An O atom (bonded to 2 In and 1 Ga; 2.61 Å from the defect) at interstitial H (charge -1; as H on metal; nearest metals Ga at 1.6 Å, In at 2.1 Å, In at 2.7 Å, Zn at 3.3 Å and In at 3.4 Å) in amorphous form of InGaZnO4 was studied in HSE06 on r2SCAN geometries (remark: such values missed their lab check; a learned potential made the glass; usually not the lowest form at this charge), where its ¹⁷O quadrupolar coupling constant C_Q equals 4.32 MHz.